Formula	Symmetry	Method	Remark	ΔHf [eV/atom]
Ta3Mo4	I4/mmm	r²SCAN-L	doubtful: it includes the strain energy of another functional's geometry	-0.2